DFT results

With r2SCAN-D4/SMD//B3LYP-D4, we obtain for the aqueous cleavage of the Sb-O bond of Sb(OH)2-OSb(OH)2 (a cluster model of the native oxide of a III-V compound of Sb) by water (pure water, 3 explicit water molecules added, via the associative pathway) (remark: this method missed its lab check) a ΔG of the product complex vs. separated reactants (25 °C) of 10.0 kJ/mol. Calculations on the aqueous cleavage of the Y-O bond of Y(OH)2(H2O)-OY(OH)2(H2O) (a cluster model of Y2O3) by H2O2 (keeping its O-O bond) (3 further explicit waters, etchant at 1 mol/L, a path on which the metal first binds the new group) with PBE0-D3(BJ)/SMD//B3LYP-D4 (remark: this method missed its lab check; includes the metal's uptake of water; the metal may hold too few waters; forms with a further bridge, which can be much lower, were left out) yield a ΔG of the product complex vs. separated reactants (25 °C) of -47.8 kJ/mol. With r2SCAN-D4/SMD//B3LYP-D4, we obtain for the aqueous cleavage of the Sn-O bond of Sn(OH)3-OGa(OH)2(H2O) (a cluster model of an oxide of In, Ga, Zn or Sn, such as IGZO or ITO) by oxalic acid (3 additional explicit waters, etchant concentration 1 mol/L, via initial coordination of the entering group to the metal) (remark: this method missed its lab check; includes the metal's uptake of water; the metal may hold too few waters; forms with a further bridge, which can be much lower, were left out) a ΔG of the product complex vs. separated reactants (25 °C) of -114.3 kJ/mol. With ωB97M-V/C-PCM//B3LYP-D4, we obtain for aqueous-phase Si–N bond breaking by HF in silicon nitride modeled by the Si(OH)3-N(SiH3)2 cluster (explicit solvation by 3 further H2O, 1 mol dm⁻³ etchant, by an associative mechanism) (remark: this method missed its lab check) a ΔG of the product complex vs. separated reactants (25 °C) of -21.8 kJ/mol. With ωB97M-V/SMD//B3LYP-D4, we obtain for the aqueous cleavage of the Si-N bond of SiCl(OH)2-NHSiH3 (a cluster model of nitride with leftover Cl) by water (helped by H3PO4) (3 further explicit waters, etchant at 1 mol/L, associative path) (remark: this method missed its lab check) a ΔG of the product complex vs. separated reactants (25 °C) of -23.1 kJ/mol. Calculations on the aqueous cleavage of the In-O bond of In(OH)2(H2O)-OZn(OH)(H2O)2 (a cluster model of an oxide of In, Ga, Zn or Sn, such as IGZO or ITO) by HCl (via initial addition of the incoming ligand to the metal, 1 M etchant as a preformed complex, 3 added explicit waters) with ωB97M-V/SMD//B3LYP-D4 (remark: this method missed its lab check; includes the metal's uptake of water; the metal may hold too few waters; forms with a further bridge, which can be much lower, were left out) yield a ΔG of the product complex vs. separated reactants (25 °C) of -56.2 kJ/mol. Calculations on Si–N bond cleavage in Si(CH3)(NH2)2-NHSiH3 (a cluster model of SiCN) by HF2⁻ in aqueous solution (explicit solvation by 3 further H2O, 1 mol dm⁻³ etchant, by an associative mechanism) with r2SCAN-D4/SMD//B3LYP-D4 (remark: this method missed its lab check) yield a ΔG of the product complex vs. separated reactants (25 °C) of -14.6 kJ/mol. Calculations on hydrolytic Si–O cleavage facilitated by aqueous F⁻ in a Si(OSiH3)2F-OSiH3 cluster representing SiO2 (explicit solvation by 3 further H2O, 1 mol dm⁻³ etchant, by an associative mechanism) with LC-ωPBE-D3(BJ)/SMD//B3LYP-D4 (remark: this method missed its lab check) yield a ΔG of the product complex vs. separated reactants (25 °C) of 27.8 kJ/mol. Calculations on the aqueous cleavage of the Si-C bond of Si(OH)3-C≡CH (a cluster model of a low-k film, as made or after a plasma) by F⁻ (3 further explicit waters, etchant at 1 mol/L, associative path) with ωB97M-V/SMD//B3LYP-D4 (remark: this method missed its lab check) yield a ΔG of the product complex vs. separated reactants (25 °C) of -30.8 kJ/mol. Calculations on Ge–O bond cleavage in GeCl2(OH)-OGeH3 (a cluster model of GeO2) by HF2⁻ in aqueous solution (explicit solvation by 3 further H2O, 1 mol dm⁻³ etchant, by an associative mechanism) with ωB97M-V/SMD//B3LYP-D4 (remark: this method missed its lab check) yield a ΔG of the product complex vs. separated reactants (25 °C) of -7.8 kJ/mol. With ωB97M-V/SMD//B3LYP-D4, we obtain for the aqueous cleavage of the Ge-O bond of GeCl3-OGeH3 (a cluster model of GeO2) by HCl (3 further explicit waters, etchant at 1 mol/L, its parts already together, associative path) (remark: this method missed its lab check) a ΔG of the product complex vs. separated reactants (25 °C) of 29.5 kJ/mol. Calculations on the aqueous cleavage of the Si-Si bond of SiH2(OH)-SiH2OH (a cluster model of silicon) by OH⁻ (3 further explicit waters, etchant at 1 mol/L, associative path) with r2SCAN-D4/SMD//B3LYP-D4 (remark: this method missed its lab check) yield a ΔG of the product complex vs. separated reactants (25 °C) of -148.5 kJ/mol. With ωB97M-V/C-PCM//B3LYP-D4, we obtain for the aqueous cleavage of the Si-N bond of Si(NH2)2F-NHSiH3 (a cluster model of silicon nitride) by H3PO4 (no further explicit waters, etchant at 1 mol/L, associative path) (remark: this method missed its lab check) a ΔG of the product complex vs. separated reactants (25 °C) of -45.7 kJ/mol. With r2SCAN-D4/SMD//B3LYP-D4, we obtain for aqueous-phase Si–N bond breaking by H3PO4 in silicon nitride modeled by the SiF3-N(SiH3)2 cluster (explicit solvation by 3 further H2O, 1 mol dm⁻³ etchant, by an associative mechanism) (remark: this method missed its lab check) a ΔG of the product complex vs. separated reactants (25 °C) of -15.2 kJ/mol. With PBE0-D3(BJ)/SMD//B3LYP-D4, we obtain for Si–O bond cleavage in Si(OSiH3)F2-OSiH3 (SiO2 cluster model) by HF2⁻ and NH4⁺ in aqueous solution (3 extra explicit H2O, [preassociated etchant] = 1 M, associative mechanism) (remark: this method missed its lab check) a ΔG of the product complex vs. separated reactants (25 °C) of 1.2 kJ/mol. Calculations on the rupture of the Si–Si bond in SiH2(SiH3)-SiH3 (a cluster representing silicon) by hydrolysis in aqueous medium with NH3 as promoter (explicit solvation by 3 further H2O, 1 mol dm⁻³ etchant, by an associative mechanism) with ωB97M-V/SMD//B3LYP-D4 (remark: this method missed its lab check) yield a ΔG of the product complex vs. separated reactants (25 °C) of -39.9 kJ/mol. Calculations on the attack of F⁻(aq) that cleaves the Sn–O linkage in Sn(OH)3–OSi(OH)3 (a molecular model of tin silicate) (3 additional explicit waters, etchant concentration 1 mol/L, via initial coordination of the entering group to the metal) with ωB97M-V/C-PCM//B3LYP-D4 (remark: this method missed its lab check; includes the metal's uptake of water; the metal may hold too few waters; forms with a further bridge, which can be much lower, were left out) yield a ΔG of the product complex vs. separated reactants (25 °C) of -59.7 kJ/mol. Calculations on Sn-O bond breaking by aqueous H2O2 in the Sn(OH)3-OSi(OH)3 cluster model of Sn silicate without splitting the etchant's O-O bond (3 additional explicit waters, etchant concentration 1 mol/L, via initial coordination of the entering group to the metal) with PBE0-D3(BJ)/SMD//B3LYP-D4 (remark: this method missed its lab check; includes the metal's uptake of water; the metal may hold too few waters; forms with a further bridge, which can be much lower, were left out) yield a ΔG of the product complex vs. separated reactants (25 °C) of -5.8 kJ/mol. Calculations on the aqueous cleavage of the Si-Si bond of SiH(OH)-SiH2 in the ring SiH(OH)(SiH2)4 (a cluster model of amorphous silicon) by HF2⁻ (explicit solvation by 3 further H2O, 1 mol dm⁻³ etchant, by an associative mechanism) with PBE0-D3(BJ)/SMD//B3LYP-D4 (remark: this method missed its lab check) yield a ΔG of the product complex vs. separated reactants (25 °C) of -80.3 kJ/mol. Calculations on the aqueous cleavage of the Si-Si bond of Si(SiH3)2(OH)-SiH3 (a cluster model of silicon) by OH⁻ (1 further explicit water, etchant at 1 mol/L, associative path) with r2SCAN-D4/SMD//B3LYP-D4 (remark: this method missed its lab check; with so few waters the separated reactants lie too high, so the etchant seems too reactive) yield a ΔG of the product complex vs. separated reactants (25 °C) of -104.1 kJ/mol. Calculations on the aqueous cleavage of the Hf-O bond of Hf(OH)3-OTi(OH)3 (a cluster model of doped or mixed HfO2) by HF (3 additional explicit waters, etchant concentration 1 mol/L, via initial coordination of the entering group to the metal) with PBE0-D3(BJ)/SMD//B3LYP-D4 (remark: this method missed its lab check; includes the metal's uptake of water; the metal may hold too few waters; forms with a further bridge, which can be much lower, were left out) yield a ΔG of the product complex vs. separated reactants (25 °C) of -54.1 kJ/mol. With DLPNO-CCSD(T)/CBS//B3LYP-D4 plus ωB97M-V/SMD solvation, we obtain for Si-H bond breaking by aqueous HF2⁻ etchant on silicon (Si(SiH3)F2-H cluster model) (explicit solvation by 3 further H2O, 1 mol dm⁻³ etchant, by an associative mechanism) (remark: this method missed its lab check) a ΔG of the product complex vs. separated reactants (25 °C) of -118.6 kJ/mol. With PBE0-D3(BJ)/SMD//B3LYP-D4, we obtain for the aqueous cleavage of the Hf-O bond of Hf(OH)3-OAl(OH)2(H2O) (a cluster model of doped or mixed HfO2) by HF2⁻ (3 further explicit waters, etchant at 1 mol/L, a path on which the metal first binds the new group) (remark: this method missed its lab check; includes the metal's uptake of water; the metal may hold too few waters; forms with a further bridge, which can be much lower, were left out) a ΔG of the product complex vs. separated reactants (25 °C) of -113.5 kJ/mol. With r2SCAN-D4/SMD//B3LYP-D4, we obtain for the aqueous cleavage of the Si-N bond of Si(OSiH3)2(NH2)-NHSiH3 (a cluster model of silicon oxynitride) by OH⁻ (3 further explicit waters, etchant at 1 mol/L, associative path) (remark: this method missed its lab check) a ΔG of the product complex vs. separated reactants (25 °C) of -23.9 kJ/mol.